Calculated properties

Crystal	Symmetry	System	Functional	Remark	Result
bare bixbyite Y2O3(111)	-	recoil ejection of O from the surface, kick along the outward normal to the O atom, which has 3 O-Y bonds to the surface and is outermost, 1.94 nm² cell at 0 K	RPBE on r2SCAN geometries	not checked against measurements	unrelaxed binding energy of O (cost of removal as a neutral atom, all atoms fixed) 9.03 eV
Al3Ni2	P-3m1	D513 structure, in shear on (10-11) along [-12-10], other stresses relaxed	RPBE	the indices depend on the axes' setting, which may be turned 180° about c from the usual one	Cauchy shear stress τ under 21% shear deformation 13.4 GPa; Cauchy shear stress τ under 24.5% shear deformation 14.2 GPa; Cauchy shear stress τ under 26.2% shear deformation 14.2 GPa; Cauchy shear stress τ under 28% shear deformation 14.2 GPa; Cauchy shear stress τ under 31.5% shear deformation 12.7 GPa
NiSi2	Fm-3m	interstitial O (O_i) diffusion, at the highest saddle for diffusion in three dimensions, O next to 3 Si and 1 Ni	r²SCAN	-	vibrational quantum of O for the lower of two modes orthogonal to the reaction coordinate (rigid host) 44 meV; vibrational quantum of O for the higher of two modes orthogonal to the reaction coordinate (rigid host) 83 meV
BP (space group F-43m) doped with C to 1.3×10²¹ cm⁻³ (3.12% substitution of P)	-	periodic array of neutral dopants, at the undoped r2SCAN lattice	r²SCAN	the same calculation in HSE06 missed its lab check	Δm*_opt/m*_opt due to SOC (undoped host, rigid bands, same p) 1 %